Calculated properties

In$_3$Se (space group #12) by mBEEF → density of states within about 0.4 eV of the Fermi level 0.361 states/eV per atom
Fe$_4$Pd$_5$ (space group #139), (110) facet, thickness t = 11.3 Å by MEAM (force field) → surface energy 2.16 J/m2
RhNi$_3$Al$_4$ (space group #123), substitutional cobalt impurity at the nickel site (CoNi) (site 1 of 2), sublattice concentration 1/12 by r2SCAN → substitution energy 0.38 eV
CuAsSe (space group #62), neutral copper vacancy defect (VCu), supercell size: 24 atoms by r2SCAN+SOC → density of states within about 0.4 eV of the Fermi level 0.213 states/eV per atom
Pb$_4$SnS$_3$Se$_2$ (space group #44) by HISS → calculated widest gap near the Fermi level 0.637 eV, calculated gap between filled and empty levels 0.637 eV
TiTa (space group #123), (101) facet, thickness t = 10.3 Å by HSE06 (remark: doubtful: it includes the strain energy of another functional's geometry) → surface energy 2.46 J/m2
Sc$_7$Co$_2$Se$_2$ (space group #44), (010) facet, thickness t = 13.8 Å by LDA → density of states within about 0.2 eV of the Fermi level 1.018 states/eV per atom
PdNi$_2$Au$_3$Sn$_6$ (space group #164), (10$\bar{1}$0) facet, thickness t = 7.1 Å by PET-OMat-S (machine-learned potential) → surface energy 0.66 J/m2